{"compound": "Ge3Si", "space_group": "P-6m2, No. 187", "system": "neutral Ge vacancy (site 3 of 3), 32-atom cell, Ge-rich growth conditions", "method": "LAK", "ΔEf [eV]": 2.67}
{"compound": "Pt2Ti2SiGe", "space_group": "P-4m2, No. 115", "system": "neutral Pt vacancy (next to 4 Ge and 4 Ti), pure-element reservoirs, 24-atom supercell", "method": "LAK", "remark": "doubtful: it includes the strain energy of another functional's geometry", "ΔEf [eV]": 2.77}
{"compound": "Ti3SrBa2O9", "space_group": "P4mm, No. 99", "system": "neutral Ba vacancy (site 2 of 2), pure-element reservoirs, 30-atom supercell", "method": "SevenNet-l3i5 (machine-learned potential)", "ΔEf [eV]": 8.26}
{"compound": "rock-salt thallous bromide", "system": "neutral interstitial H atom, 32-atom cell, Br-rich growth conditions", "method": "LDA", "remark": "doubtful: it includes the strain energy of another functional's geometry", "ΔEf [eV]": 1.98}
{"compound": "WMo3Se4Te4", "space_group": "Imm2", "system": "neutral W-on-Mo antisite (next to 3 Se and 3 Te), 24-atom cell, from the pure elements", "method": "rVV10", "ΔEf [eV]": 0.51}
{"compound": "Ga2AsSb", "space_group": "P3m1, No. 156", "system": "neutral Sb on the As site, pure-element reservoirs, 36-atom supercell", "method": "WC", "remark": "doubtful: it includes the strain energy of another functional's geometry", "ΔEf [eV]": 0.22}
{"compound": "MoZr4C5", "space_group": "R-3m, No. 166", "system": "neutral C vacancy (site 3 of 3), pure-element reservoirs, 30-atom supercell", "method": "r2SCAN", "remark": "doubtful: it includes the strain energy of another functional's geometry", "ΔEf [eV]": -0.55}
{"compound": "LiH2OBr", "space_group": "Cmcm, No. 63", "system": "neutral Li vacancy (2-fold site), pure-element reservoirs, 40-atom supercell", "method": "PBE", "ΔEf [eV]": 4.65}